Simulation summary

[one-shot HSE06 on r²SCAN+rVV10 orbitals and geometries] polar o-phase (Pca21) HfO2 (001) film with 6 layers of metal ions and vacuum on both sides, polar axis [001], 4 H2O added to each side of the 26 Å² surface cell, positive and negative refer to the as-cut polarization (remark: not checked against measurements; the film left that phase as it relaxed, and what it became depends on the search): surface excess energy per unit area relative to the parent crystal and gaseous H2O at 0 K, averaged over both sides = -0.791 J m-2, formation energy relative to monoclinic P21/c bulk and gas-phase H2O at 0 K = -143.8 meV per cation